Task: estimate the DFT-r2SCAN result for an Al_Y-v_O pair in cubic Y2O3 (charge -2, on the Y site with 6 O at 2.25 to 2.33 Å, atom: Y with 5 O at 2.24 to 2.44 Å, 2.2 Å from the defect) (remark: the vacancy's electrons may be shared out unevenly).
Answer: ground-state partial charge on yttrium from Bader analysis 1.93 e and change in Y Bader charge relative to the perfect crystal -0.27 e

Task: estimate the DFT-r2SCAN result for Y migration by the interstitial mechanism in WN (space group Pm-3m).
Answer: QTAIM charge of Y in the ground-state configuration 1.73 e, local magnetic moment on Y in the most stable configuration 0 μB, relaxation volume in the lowest-energy state 13.8 Å^3 and closest Y-N contact in the lowest-energy structure 2.20 angstrom

Task: estimate the DFT-r2SCAN result for an extra Y atom in hydrogenated amorphous silicon carbonitride (SiCN:H) with 21% H (charge +3, mean over cells' lowest sites) (remark: the glass is a bond-switching model; the guest binds to a flaw of the glass in some cells).
Answer: Bader partial charge of yttrium 2.15 e and spin moment of the whole cell (N↑ − N↓) 0.0 μB

Q: What does DFT-r2SCAN give for yttrium diffusion via vacancies in RuSi (space group Pm-3m) (on Ru's site, paired with a vacancy of Ru)?
A: The QTAIM charge of Y in the ground-state configuration is 1.38 e, the local magnetic moment on Y in the most stable configuration is 0 μB, the relaxation volume in the lowest-energy state is 9.9 Å^3, the closest Y-Si contact in the lowest-energy structure is 2.65 angstrom and the closest Y-Ru contact in the lowest-energy structure is 2.79 angstrom.

Q: What does DFT-r2SCAN give for Y at an Ru site in a-Ru80P20 (mean over sites) (remark: a learned potential made the glass)?
A: The Bader partial charge of yttrium is 1.57 e, the Bader volume of Y is 12.4 Å^3, the atomic magnetic moment of Y is 0 μB and the distance from Y to its nearest neighbor is 2.71 angstrom.